Computed values

* 4H-SiC, beryllium incorporated on the silicon sublattice complexed with titanium incorporated on the silicon sublattice (Be_{Si}–Ti_{Si}), Si(h) and Si(k) sites, total magnetization 1 μ_B (q = -1) and 0 μ_B (q = -2): HSE06 (remark: such energies were too low in their lab check) vertical emission energy for radiative electron capture at charge state -1 1.38 eV, optical ionization energy (vertical) for electron detrapping from charge -2 2.49 eV, vertical PL energy, valence band hole captured by the defect at q = -2 0.65 eV, Franck-Condon photoionization energy for hole release from charge -1 1.76 eV
* monoclinic Ga2O3, fluorine incorporated on the oxygen sublattice complexed with a gallium vacancy (F_{O}–V_{Ga}), Ga site with 4 O neighbours at a mean 1.84 Å and O site with 3 Ga neighbours at a mean 1.91 Å, magnetic moment 2 μ_B at q = 0 and 1 μ_B at q = -1: DD-r²SCAN (remark: the host also self-traps holes; such values missed their lab check) vertical PL energy, valence band hole captured by the defect at q = -1 0.67 eV, Franck-Condon photoionization energy for hole release from charge 0 3.55 eV